Simulation summary

compound, system, functional, remark, result
single N-for-O substitution in an amorphous oxide with cation composition In:Ga:Zn = 2:1:2, "at an O site originally bonded to Ga at 1.94 Å, Zn at 1.98 Å, Zn at 1.99 Å, In at 2.22 Å, Fermi level at the conduction band minimum, against ½N2 and ½O2", DD-PBE0, "a learned potential made the glass; not checked against measurements, and a related check on crystals missed; one site in one model", charged-state formation energy (q = -1) 3.68 eV
interstitial F in amorphous In-Zn oxide (In:Zn = 2:1), "mean over sites, Fermi level at the conduction band minimum, against ½F2", HSE06 (relaxed in HSE06), a learned potential made the glass; not checked against measurements, charged-state formation energy (q = -1) -2.82 eV
O interstitial in 2:1:3 (In:Ga:Zn) amorphous In-Ga-Zn oxide, "at a site where it rests at charge 0 as a peroxide ion, with O bonded to Zn at 1.90 Å, Zn at 2.05 Å, and O bonded to Zn at 2.08 Å, Zn at 2.12 Å, In at 2.14 Å, Fermi level at the conduction band minimum, against ½O2", HSE, "a learned potential made the glass; not checked against measurements, and a related check on crystals missed; a single hole may be bound too weakly; one site in one model", charged-state formation energy (q = -1) 0.04 eV
atomic Al adsorbed on Mo(111), -, rev-vdW-DF2, this method missed its lab check, E_f vs. bulk Al -1.38 eV
CH3N(CH2)CH3 adsorbed on the Ru (0001) facet, -, RPBE//rev-vdW-DF2, the same calculation in rev-vdW-DF2 missed its lab check, "E_form (ref. CH4(g), NH3(g), H2(g)) 3.41 eV"
water interstitial (H2O or 2 OH) in a-InGaZnO4 (quench rate 270 K ps⁻¹), "at a site beside a void where it rests at charge 0 as two hydroxyls, with O bonded to Ga at 1.97 Å, In at 2.31 Å, In at 2.33 Å, and O bonded to Ga at 1.94 Å, In at 2.22 Å, Fermi level at the conduction band minimum, against water vapour", HISS, "a learned potential made the glass; not checked against measurements, and a related check on crystals missed; without dispersion; one site in one model", charged-state formation energy (q = 0) -1.15 eV
Ru(CH3)F4 adsorbed on Al-terminated RuAl(100), -, r2SCAN+rVV10//rev-vdW-DF2, the same calculation in rev-vdW-DF2 missed its lab check, "ΔEf [Ru(s), CH4(g), HF(g), H2(g) reference] -4.47 eV"
CuO(hfac) on Cu(111), hfac: hexafluoroacetylacetonate, optB88-vdW//rev-vdW-DF2, the same calculation in rev-vdW-DF2 missed its lab check, "formation energy referenced to solid Cu and gas-phase H2O, CH4, HF and H2 9.51 eV"
missing O atom near the interface of amorphous Al2O3 with amorphous InGa3Zn2O8, "2.6 Å into the amorphous InGa3Zn2O8 from interface 1, at a site bonded to 1 Ga + 2 Zn, Fermi level at the VBM of amorphous InGa3Zn2O8, against O2 molecules", HISS, one site in one model; not checked against measurements, ΔHf (q = +1) 1.16 eV; ΔHf (q = 0) 3.78 eV
F on O's site in amorphous In-Ga-Zn oxide (In:Ga:Zn = 1:4:1), "mean over sites, Fermi level at the conduction band minimum, against ½F2 and ½O2", r²SCAN, a learned potential made the glass; not checked against measurements, charged-state formation energy (q = +1) -0.63 eV
Mo((CH3)3CN)(N(CH3)2)2 adsorbed on Si-terminated hexagonal MoSi2(10-11), -, RPBE//rev-vdW-DF2, the same calculation in rev-vdW-DF2 missed its lab check, "ΔEf [Mo(s), CH4(g), NH3(g), H2(g) reference] 8.83 eV"
missing O atom near the interface of amorphous HfO2 with amorphous InGaZnO4, "0.8 Å into the amorphous HfO2 from interface 1, at a site bonded to 1 Ga + 2 Hf + 1 Zn, Fermi level at the VBM of amorphous InGaZnO4, against O2 molecules", HSE, one site in one model; includes a wider rearrangement of the stack; not converged with the cell's size; not checked against measurements, ΔHf (q = +1) 0.74 eV; ΔHf (q = 0) 3.99 eV
N on O's site in amorphous In-Ga-Zn oxide (In:Ga:Zn = 4:2:3), "at an O site originally bonded to Ga at 1.80 Å, Zn at 1.89 Å, In at 2.14 Å, Fermi level at the conduction band minimum, against ½N2 and ½O2", DD-PBE0, "a learned potential made the glass; not checked against measurements, and a related check on crystals missed; a single hole may be bound too weakly; one site in one model", charged-state formation energy (q = 0) 4.90 eV
CHCHC(ads) on PtSi(011) (b < a < c setting) with outermost Si layer, -, optB88-vdW//rev-vdW-DF2, the same calculation in rev-vdW-DF2 missed its lab check, formation energy referenced to gas-phase CH4 and H2 4.80 eV
"TiI on Si-precovered (8.8 nm⁻²), Si-terminated C54-TiSi2(111)", 1.36 nm² cell, rev-vdW-DF2, this method missed its lab check on clean surfaces, formation energy w.r.t. Ti(s) + HI(g) + H2(g) -2.52 eV; change in adsorption energy relative to the clean surface (positive = weaker binding) -0.10 eV
CH3C(O)2CHC(CH3)O adsorbed on the Rh (211) facet, -, RPBE//rev-vdW-DF2, the same calculation in rev-vdW-DF2 missed its lab check, "E_form (ref. CH4(g), H2O(g), H2(g)) 7.77 eV"
adsorbed O atom on Co(0001), -, RPBE//rev-vdW-DF2, the same calculation in rev-vdW-DF2 missed its lab check, formation energy referenced to gas-phase H2O and H2 0.11 eV
CH3C(CH)CH2 adsorbed on Al-terminated Al3Ta(110), -, rev-vdW-DF2, this method missed its lab check, formation energy referenced to gas-phase CH4 and H2 3.76 eV
CH2NC(CH3)NC adsorbed on the Ir (111) facet, -, RPBE//rev-vdW-DF2, the same calculation in rev-vdW-DF2 missed its lab check, "E_form (ref. CH4(g), NH3(g), H2(g)) 5.93 eV"
CH3C adsorbate on the Co/Si-terminated CoSi2(110) facet, -, RPBE//rev-vdW-DF2, the same calculation in rev-vdW-DF2 missed its lab check, formation energy referenced to gas-phase CH4 and H2 2.20 eV
NiCp adsorbed on Al/Ni-terminated NiAl(110), -, rev-vdW-DF2, this method missed its lab check, formation energy w.r.t. Ni(s) + CH4(g) + H2(g) 4.96 eV
one F atom replacing one O atom in a-Ga2O3, "at an O site originally bonded to Ga at 1.86 Å, Ga at 1.86 Å, Ga at 1.91 Å, Fermi level at the conduction band minimum, against ½F2 and ½O2", r²SCAN, a learned potential made the glass; not checked against measurements; one site in one model, charged-state formation energy (q = +1) 0.54 eV
Si vacancy near the interface of SiO2 on Si(001) under 1.5% biaxial compression, "2.1 Å into the Si from interface 1, at a site bonded to 4 Si, Fermi level at the VBM of Si, against Si", HISS, one site in one model; not checked against measurements, ΔHf (q = +1) 1.81 eV; ΔHf (q = 0) 2.44 eV; ΔHf (q = -1) 3.33 eV; ΔHf (q = -2) 4.62 eV
Si in place of C close to the boundary between the SiO2 film and the 4H-SiC(11-20) substrate, "6.8 Å into the 4H-SiC from interface 2, at a site bonded to 4 Si, Fermi level at the VBM of 4H-SiC, against Si and graphite", HSE, one site in one model; not checked against measurements, ΔHf (q = +2) 4.03 eV; ΔHf (q = +1) 3.85 eV; ΔHf (q = 0) 4.11 eV
adsorbed Ta(HI)NI species on the N-terminated (10-11) facet of ε-phase TaN, -, r2SCAN+rVV10//rev-vdW-DF2, "the same calculation in rev-vdW-DF2 missed its lab check; some starts fell apart, so it may be short-lived", "ΔEf [Ta(s), HI(g), NH3(g), H2(g) reference] -4.17 eV"
Cl interstitial in amorphous In-Ga-O (In:Ga = 2:1), "at a site where it rests at charge -1 as a chloride ion, with Cl bonded to In at 2.54 Å, In at 2.66 Å, In at 2.68 Å, Fermi level at the conduction band minimum, against ½Cl2", r²SCAN, a learned potential made the glass; not checked against measurements; one site in one model, charged-state formation energy (q = -1) -0.43 eV
peroxide defect formed by hole self-trapping (charge state +2) in amorphous In-Ga-Zn-O (In:Ga:Zn = 2:3:1), "on atoms within a few Å of an O site at the top of the valence band, originally bonded to Zn at 1.92 Å, Zn at 1.94 Å, In at 2.02 Å, Fermi level at the conduction band minimum, against the perfect film", HISS, "a learned potential made the glass; not checked against measurements, and a related check on crystals missed; one site in one model", charged-state formation energy (q = +2) 4.78 eV
adsorbed CH2NCH on the Ni-terminated (100) surface of δ-Ni2Si (axis convention b < a < c), -, optB88-vdW//rev-vdW-DF2, the same calculation in rev-vdW-DF2 missed its lab check, "E_form (ref. CH4(g), NH3(g), H2(g)) 2.83 eV"
SiH2Cl on Co/Si-terminated CoSi(100) with 20.5 preadsorbed Co atoms/nm², 1.17 nm² cell, rev-vdW-DF2, this method missed its lab check on clean surfaces; an adsorbed state may be short-lived, "E_form (ref. SiH4(g), HCl(g), H2(g)) -2.98 eV; change in adsorption energy relative to the clean surface (positive = weaker binding) -0.69 eV"
single F-for-O substitution in an amorphous oxide with cation composition In:Ga:Zn = 2:2:1, "at an O site originally bonded to Ga at 1.88 Å, Ga at 1.93 Å, In at 2.13 Å, Fermi level at the conduction band minimum, against ½F2 and ½O2", HISS, a learned potential made the glass; not checked against measurements; one site in one model, charged-state formation energy (q = +1) -0.08 eV; charged-state formation energy (q = -1) 0.57 eV
Ni(dmap) adsorbed on Ni/Si-terminated NiSi(010) (axes b < a < c), dmap: 1-dimethylamino-2-propoxide, optB88-vdW//rev-vdW-DF2, the same calculation in rev-vdW-DF2 missed its lab check, "formation energy referenced to solid Ni and gas-phase CH4, H2O, NH3 and H2 1.55 eV"
SiFN(CH3)2 adsorbed on the (10-12) facet of TaSi2 with Si as the terminating layer, -, RPBE//rev-vdW-DF2, the same calculation in rev-vdW-DF2 missed its lab check, "E_form relative to CH4, NH3, SiH4, HF and H2 gases 0.68 eV"